Computed values

DFT-HSE06 predicts that Gd,Nb-codoped polar orthorhombic Hf0.5Zr0.5O2 (Pca2₁) with 12.5% Gd and 12.5% Nb on the cation sites (zero stress, one Hf12Zr12Gd4Nb4O64 special quasirandom structure (SQS)) (remark: not checked against measurements; 4f levels left out) has a calculated band gap (counting any defect levels) of 4.7 eV.
r²SCAN+rVV10 predicts that an unsupported (100) thin film of fluorite-structured CeO2 (Fm-3m) with 2 cation layers (bare surfaces) (remark: not checked against measurements; it may have no barrier to the lower form; only metastable) has a spacing between cation layers 1 and 2 (counted from the face with the higher vacuum level) of 2.682 Å.
HSE06 ΔSCF on r²SCAN+rVV10 geometries predicts that an N atom (bonded to 2 C and Hf; one of 2 alike) of intact adsorbed Hf(NEtMe)4 on dehydrated amorphous SiO2 surface exposing strained silicon atoms and bearing 1.4 free OH groups per square nanometer (coverage = 0.69/nm2) (remark: its lab check passed, but had no case like this; one small patch, and a learned potential made the glass; the surface is metastable, as it has a lower form; at best metastable, as a reacted form is lower) has a core-level N 1s binding energy (from the vacuum level of the adsorbate-free surface, calibrated to one measured line) of 403.13 eV.
RPBE//r²SCAN+rVV10 predicts that the reaction SiH3CH3(g) → SiH2CH3* + H* (dissociative adsorption) at the two atoms of one dimer (bare Si and bare Si) on clean Si(001)-(2×1) with one top-layer Sb neighbour that is not bonded to the reaction site, at the nearest like site (2.36 nm² surface cell) (remark: r2SCAN+rVV10 missed its lab check on barriers) has an activation barrier (from the adsorbed state) of 0.32 eV, a transition-state energy (relative to the separated reactants) of 0.30 eV and a reverse barrier of 1.98 eV.
DFT-r2SCAN gives a Zn atom (bonded to 4 O; to 5 O without the defect; 2.67 Å from the defect) at an O vacancy (charge +2; the missing O was bonded to 2 In and 1 Zn; nearest metals In at 2.2 Å, Ga at 2.4 Å, Zn at 2.7 Å, Ga at 3.0 Å and In at 3.0 Å) in amorphous-phase InGaZnO4 (remark: not checked against measurements; a learned potential made the glass; without the cell's charged background, about 0.2 eV higher per unit of positive charge; with the core hole its sign may differ) an initial-state Zn 1s binding-energy shift (relative to its element's mean in the defect-free film) of -0.58 eV and an initial-state Zn 1s binding-energy shift (relative to the same atom without the defect) of -0.31 eV.
ωB97X-D3(BJ) predicts that gaseous hmds (name: bis(trimethylsilyl)aminyl radical) has a Hirshfeld spin population on each Si atom of 0.06 and a Hirshfeld spin population on the N atom of 0.76.
r²SCAN+rVV10 gives one tantalum atom on an unsupported GaS monolayer with one sulfur vacancy on the upper side (initial adsorption site, atom arriving from below) (remark: this method missed its lab check) a height above the sheet's mid-plane of -3.96 Å.
HSE06 ΔSCF on r²SCAN+rVV10 geometries gives a surface O atom (bonded to H and 2 Zr; donating an H bond to O; 0.7 Å below the surface's top heavy atom; one of 4 alike) of hydroxylated m-ZrO2(001) slab with 7.5 bridge-bonded OH per nm² of surface (remark: its lab check passed, but had no case like this) a core-level O 1s binding energy (from the vacuum level, calibrated to one measured line) of 536.43 eV and a core-level O 1s binding-energy shift (relative to the substrate's own line) of 1.38 eV.
rev-vdW-DF2 gives interstitial oxygen just below the silicon-terminated (10-12) surface of TaSi2 (5 O* per cell, areal density 4.9 nm⁻², weakest-binding one moved to its minimum-energy site 2.15–4.3 Å under the surface, other O* staying adsorbed) a height of O above the clean surface's top atoms of -3.58 Å, a distance from O to the nearest Si of 1.72 Å, a distance from O to the nearest Ta of 2.08 Å, a distance from O to the nearest other O of the layer of 4.39 Å and a Bader charge of O of -1.65 e.
DFT-PBEsol predicts that aluminum hopping between interstitial positions in zircon-type HfSiO4 (path: the lowest for long-range travel along one line, charge +3) (remark: not checked against measurements) has a migration barrier of 0.53 eV, a migration volume (positive if pressure raises the barrier) of 2.3 Å³, a slope of the migration barrier with tensile biaxial strain in the (001) plane of -81 meV/% and a slope of the migration barrier with tensile strain under uniaxial stress along [100] of -38 meV/%.
DFT-HSE06 predicts that N on O's site next to a vacancy of O in wurtzite ZnO (P63mc) (charge +2, spin 1/2, about Cs symmetry) has a net spin on all the N atoms of 0.69 electrons, a net spin on all the O atoms of 0.18 electrons and a net spin on all the Zn atoms of 0.12 electrons.
DFT-HSE06 gives Mo_Pt defect in a free-standing 1T-PtSe2 monolayer (remark: a hybrid suits the metal reservoir poorly; a lower bound, as the guest's own compounds aren't counted; not checked against measurements) a formation energy when neutral (Pt-rich, with Mo from bcc Mo) of 0.81 eV and a formation energy when neutral (Se-rich, with Mo from bcc Mo) of -0.74 eV.
detailed balance with unit sticking on RPBE//rev-vdW-DF2 predicts that CpH adsorbed on Ni/Si-terminated NiSi(010) (axes b < a < c) (remark: the same calculation in rev-vdW-DF2 missed its lab check on binding energies) has a log10 of the desorption rate constant in s⁻¹ (200 °C) of 8.3, a log10 of the desorption rate constant in s⁻¹ (300 °C) of 10.1 and a log10 of the desorption rate constant in s⁻¹ (400 °C) of 11.4.
RPBE//r²SCAN+rVV10 predicts that the reaction SiH3Cl(g) → SiH3* + Cl* (dissociative adsorption) at the two atoms of one dimer (bare Ge and bare Ge) on hydrogen-passivated (2×1) reconstruction of the silicon (001) surface, outside the reaction site (2.36 nm² surface cell) (remark: r2SCAN+rVV10 missed its lab check on barriers) has an activation barrier (from the adsorbed state) of 0.48 eV, a transition-state energy (relative to the separated reactants) of 0.54 eV, a reverse barrier of 1.52 eV and an overall barrier (largest rise from any state to a later one) of 0.54 eV.
RPBE on r²SCAN geometries gives Mo interstitial in a-Ru80P20 (relaxed from the largest voids, site-averaged) (remark: not checked against measurements; a learned potential made the glass) a solution energy (against bulk Mo) of 0.26 eV and a solution energy at the easiest hop's saddle (against bulk Mo) of 1.63 eV.
rev-vdW-DF2 gives the bond scission of adsorbed CH3CHCHC that gives CH3CCHC* and H* on rhodium (111) (remark: not checked against measurements) a reaction energy (each species adsorbed separately) of 0.01 eV.
PBE0-D3(BJ) predicts that the gas-phase reaction Si2H6 → 2 SiH3 (remark: not checked against measurements) has a reaction enthalpy at 298 K of 311.1 kJ/mol and a reaction entropy at 298 K and 1 bar of 160 J/(mol K).
r²SCAN+rVV10 gives the reaction MoCp2H2 → MoH(C5H5)2* + H* (MoCp2H2 = bis(cyclopentadienyl)dihydridomolybdenum) on Pt (111), bare (1.07 nm² supercell) (remark: this method missed its lab check on barriers; its electronic state is in doubt) a transition-state energy (relative to the separated reactants) of -2.36 eV.
HSE06 ΔSCF on r²SCAN+rVV10 geometries predicts that a C atom (in C10H24MoN3; bonded to 3 H and N; one of 2 alike) of the adsorbed product of the step N-H* + Mo(NtBu)2(NMe2)2 → N-Mo(NtBu)2(NMe2)* + HNMe2 on β-Si3N4(0001) with 6.0 NH2 and 6.0 NH per nm² (coverage 0.67 per nm²) (remark: not checked against measurements; the product may have lower forms) has a core-level C 1s binding-energy shift (relative to C bonded to 3 H and N in gaseous Mo(NtBu)2(NMe2)2) of -1.00 eV.
DFT-r2SCAN predicts that a Ga atom (bonded to 5 O; 3.67 Å from the defect) at an O vacancy (charge +2; the missing O was bonded to 2 In and 2 Zn; nearest metals Zn at 2.3 Å, In at 2.5 Å, Zn at 2.6 Å, In at 3.1 Å and In at 3.3 Å) in amorphous In-Ga-Zn oxide (In:Ga:Zn = 4:2:3) (remark: not checked against measurements; a learned potential made the glass; without the cell's charged background, about 0.2 eV higher per unit of positive charge; with the core hole its sign may differ) has an initial-state Ga 1s binding-energy shift (relative to its element's mean in the defect-free film) of 0.16 eV and an initial-state Ga 1s binding-energy shift (relative to the same atom without the defect) of 0.15 eV.
DFT-HSE06 predicts that a vacancy–hydrogen defect pair (V_Hf–H_i) in monoclinic HfO2 (P21/c) (ground-state structure at each charge state q) (remark: not checked against measurements) has a relaxation volume (charge -3, Fermi level at the valence band top) of 6.6 Å³, a relaxation volume (charge -3, Fermi level at the conduction band bottom) of 6.4 Å³, a slope of the formation energy with tensile biaxial strain in the (001) plane (charge -3, Fermi level at the valence band top) of -180 meV/% and a slope of the formation energy with tensile strain under uniaxial stress along [100] (charge -3, Fermi level at the valence band top) of -155 meV/%.
r²SCAN with semicore states gives an O atom (bonded to 4 Zn at 1.89 to 2.03 Å) (the lower in coupling of 2 such) in amorphous phase of In-Ga-Zn-O with 5:1:6 cation stoichiometry (pristine, quenched model 2) (remark: such values missed their lab check; a learned potential made the glass) a quadrupole coupling C_Q of ¹⁷O of -1.06 MHz.
r²SCAN+rVV10 gives the reaction SiH2(g) → SiH2* (addition to dangling bonds; the Si atom bridges the two sites) at the two atoms of one dimer (bare Si and bare Si) on chlorine-passivated (2×1) reconstruction of the silicon (001) surface, outside the reaction site (2.36 nm² surface cell) (remark: not checked against measurements; a structure isn't fully relaxed) a reaction energy (from the separated reactants to the product) of -3.95 eV.
ωB97X-D3(BJ) predicts that gaseous Ni(CO)(PH3)⁺ (doublet, cation of: carbonyl(phosphine)nickel) has a Ni-C distance of 1.920 Å, a Ni-P distance of 2.287 Å and a C-Ni-P angle of 180 degrees.